First-principles data

[LDA] YAlO3 (space group R-3c), (11-20) surface, 10.5 Å film (remark: doubtful: it includes the strain energy of another functional's geometry): surface energy = 1.83 J/m2
[GGA-PBE] Sb4SeTe5(010) surface (space group Cm, #8), 4.2-Å-thick slab: electron affinity = 3.51 eV
[PBEsol+D3(BJ)] BiSb3Se2Te4 (space group Cm, #8), 2D sheet, 2L: electron affinity = 4.50 eV
[r²SCAN] IrNiGeSi(110) surface (space group Pmm2, #25), 4.5-Å-thick slab: density of states within about 0.2 eV of the Fermi level = 0.581 states/eV per atom
[SevenNet-l3i5 (machine-learned potential)] half-Heusler ScNiSb: volume = 19.0 Å³/atom
[LDA] magnesium zinc oxide Mg5ZnO6 (space group C2/m, #12) (remark: doubtful: it includes the strain energy of another functional's geometry): energy of formation = -2.63 eV/atom
[SevenNet-l3i5 (machine-learned potential)] lithium niobium bismuth oxide Li2NbBiO6 (space group R-3, #148), (11-20) facet, 5.2-Å-thick slab: surface energy = 0.73 J/m2
[PBE0@PBE] AsSbSTe2 (space group R3m, #160), 2D sheet, 2L: electron affinity = 3.76 eV
[GGA-PBE] Zn2NCl(010) surface (space group Pna2_1, #33), 10.9-Å-thick slab: electron affinity = 4.09 eV
[GGA-PBEsol] Rh, thin (111)-oriented layer, roughly 11 Å in thickness, outermost Rh sites occupied by Co: work function = 4.86 eV
[GGA-PBEsol] potassium copper sulfide KCu4S3 (space group P4/mmm, #123), neutral H interstitial, supercell size: 32 atoms: largest shift of a host atom = 1.158 Å
[LDA] w-BN(11-20) surface (space group P6_3mc, #186), 3.8-Å-thick slab: mean distance to the nearest neighbour = 1.448 Å, distance between the film's outermost nuclei = 2.498 Å, shortest distance between two atoms = 1.405 Å